compound	symmetry	case	theory	remark	result
VPt4	I4/m, no. 87	-	r2SCAN+SOC	-	mean density of states in a window of roughly ±0.2 eV centred on EF 1.046 states/eV per atom
MgVN2	R-3m, no. 166	(10-10)-oriented surface, 6.7 Å film	DFT (r2SCAN)	-	magnetic moment 0.25 μ_B/atom
DyCd2	P6/mmm, no. 191	(11-20)-oriented surface, 7.4 Å film	DFT (PBEsol)	-	magnetic moment 1.66 μ_B/atom
Hf3Fe2Ni	P4/mmm	-	DFT (r2SCAN)	-	mean density of states in a window of roughly ±0.4 eV centred on EF 0.691 states/eV per atom
Ti6Ir7Al16	Fm-3m, no. 225	-	AM05	doubtful	mean density of states in a window of roughly ±0.4 eV centred on EF 0.536 states/eV per atom
CoCuAl2	Fm-3m, no. 225	(1 1 0)-oriented surface, 6.1 Å film	DFT (r2SCAN)	-	vacuum work function 4.75 eV
BaAuGa	P213	-	DFT (PBEsol)	-	atomic volume 27.4 Å³/atom
PtPdIn	C2/m, no. 12	-	r2SCAN+SOC	-	mean density of states in a window of roughly ±0.4 eV centred on EF 0.360 states/eV per atom